Q: What does r²SCAN+rVV10 give for a 5-atom Sb cluster on bare β-Si3N4(0001) (lowest heaped or upright form) (remark: the surface is metastable, as it has a lower form)?
A: The shortest Sb-Sb distance within the cluster is 2.80 Å, the shortest distance to a surface N atom is 2.08 Å, the net Bader charge on the cluster is 1.65 e, the net Hirshfeld spin moment on the cluster is 0.8 μB and the adhesion energy against the free cluster frozen in this shape (positive if bound) is 10.61 eV.